## lanthanum stannate (La2Sn2O7) (space group Fd-3m, no. 227), rhenium at the tin position, sublattice concentration 1/8
HSE06 results
lattice constant a: 10.68 Å
mean distance from the doped site to its 6 nearest neighbours: 2.045 Å
change in volume per atom: -0.472 %

## AgCd2AlS4 (space group I-42m)
HSE06 results
lattice constant a: 5.828 Å
lattice constant c: 11.03 Å
density: 4.325 g/cm³
mean distance to the nearest neighbour: 2.374 Å
shortest distance between two atoms: 2.262 Å

## Ge3N8Sn3 (space group Imm2, no. 44)
HSE06 results
lattice constant a: 6.075 Å
lattice constant b: 6.131 Å
lattice constant c: 8.602 Å
density: 7.111 g/cm³
mean distance to the nearest neighbour: 1.986 Å
mean distance from Ge to its 4 nearest neighbours: 1.990 Å

## Al4Bi2O9 (space group Pbam, no. 55), antimony at the bismuth position, sublattice concentration 1/4
HSE06 results
lattice constant a: 7.753 Å
lattice constant b: 8.068 Å
lattice constant c: 5.694 Å
mean distance from the doped site to its 4 nearest neighbours: 2.100 Å
change in volume per atom: -0.531 %

## Cd6S2SeTe3 (space group P3m1)
r2SCAN results
lattice constant a: 4.424 Å
lattice constant c: 21.75 Å

## NbRh (space group P4/mmm, no. 123), tungsten at the niobium position, 12.5% W substitution
r2SCAN results
lattice constant a: 2.839 Å
lattice constant c: 3.851 Å
mean distance from the doped site to its 12 nearest neighbours: 2.767 Å
change in volume per atom: -0.715 %

## BiCr4Se8 (space group R-3m, no. 166)
r2SCAN results
lattice constant a: 7.281 Å
lattice constant c: 20.39 Å

## silver tetracyanoborate (AgBC4N4) (space group P-43m, no. 215), cobalt at the silver position, sublattice concentration 1/4
r2SCAN results
lattice constant a: 5.642 Å
mean distance from the doped site to its 4 nearest neighbours: 1.911 Å
change in volume per atom: -5.229 %

## Pt5Zn2Al (space group Pbam)
r2SCAN results
lattice constant a: 5.423 Å
lattice constant b: 10.66 Å
lattice constant c: 4.015 Å
density: 16.22 g/cm³
mean distance to the nearest neighbour: 2.586 Å
shortest distance between two atoms: 2.545 Å

## Br2ITi (space group Cmcm, no. 63)
rev-vdW-DF2 results
lattice constant a: 11.44 Å
lattice constant b: 7.018 Å
lattice constant c: 6.033 Å
density: 4.590 g/cm³
mean distance to the nearest neighbour: 2.620 Å
mean distance from Br to its 2 nearest neighbours: 2.568 Å

## As2Ga2In3Sb3 (space group F222, no. 22), cadmium at the indium position (next to 4 As), sublattice concentration 1/9
r2SCAN results
lattice constant a: 6.184 Å
lattice constant b: 6.171 Å
lattice constant c: 31.27 Å
mean distance from the doped site to its 4 nearest neighbours: 2.652 Å
change in volume per atom: -0.365 %

## Pd5Au4Ag2 (space group P-1)
r2SCAN results
lattice constant a: 4.914 Å
lattice constant b: 4.943 Å
lattice constant c: 7.494 Å

## Rh8Ti (space group I4/mmm, no. 139)
r2SCAN results
lattice constant a: 8.094 Å
lattice constant c: 3.807 Å
density: 11.60 g/cm³
mean distance to the nearest neighbour: 2.674 Å
shortest distance between two atoms: 2.661 Å

## FeHf4 (space group I4/m, no. 87)
r2SCAN results
lattice constant a: 7.773 Å
lattice constant c: 3.247 Å
density: 13.03 g/cm³
mean distance to the nearest neighbour: 2.730 Å
shortest distance between two atoms: 2.730 Å

## Au5Cu3 (space group P4/mmm, no. 123)
r2SCAN results
lattice constant a: 2.869 Å
lattice constant c: 14.87 Å

## aluminum diboride (AlB2) (space group P6/mmm, no. 191)
r2SCAN results
lattice constant a: 2.994 Å
lattice constant c: 3.259 Å
experimental value: a = 3.006 Å (hexagonal)

## tristrontium dibismuthide (Sr3Bi2) (space group P-3m1, no. 164), germanium at the bismuth position, sublattice concentration 1/12
r2SCAN results
lattice constant a: 5.627 Å
lattice constant c: 7.365 Å
mean distance from the doped site to its 8 nearest neighbours: 3.458 Å
change in volume per atom: -1.251 %

## NiMoF6 (space group R-3)
r2SCAN results
lattice constant a: 5.006 Å
lattice constant c: 13.92 Å

## P3Sc4Te (space group P63/mmc, no. 194), nitrogen at the phosphorus position (site 1 of 2), sublattice concentration 1/18
r2SCAN results
lattice constant a: 3.820 Å
lattice constant c: 25.22 Å
mean distance from the doped site to its 6 nearest neighbours: 2.428 Å
change in volume per atom: -1.696 %

## V2Se3 (space group P-1)
r2SCAN results
remark: not the ground state
lattice constant a: 6.862 Å
lattice constant b: 7.208 Å
lattice constant c: 8.694 Å
density: 5.585 g/cm³
mean distance to the nearest neighbour: 2.505 Å
shortest distance between two atoms: 2.430 Å

## BiGa3Pt4Sr2 (space group C222, no. 21), zinc at the gallium position (4-fold site), sublattice concentration 1/9
PBEsol results
lattice constant a: 6.251 Å
lattice constant b: 6.321 Å
lattice constant c: 10.48 Å
mean distance from the doped site to its 4 nearest neighbours: 2.767 Å
change in volume per atom: -0.251 %

## Ba4In6Sr (space group P-6m2, no. 187)
r2SCAN results
lattice constant a: 6.342 Å
lattice constant c: 11.40 Å

## MoZn4Zr (space group F-43m, no. 216), manganese at the molybdenum position, sublattice concentration 1/4
r2SCAN results
lattice constant a: 7.124 Å
mean distance from the doped site to its 16 nearest neighbours: 3.017 Å
change in volume per atom: 0.842 %

## AgBaGeMg2 (space group I4mm, no. 107), tin at the germanium position, sublattice concentration 1/5
r2SCAN results
lattice constant a: 4.612 Å
lattice constant c: 12.22 Å
mean distance from the doped site to its 5 nearest neighbours: 2.890 Å
change in volume per atom: 1.937 %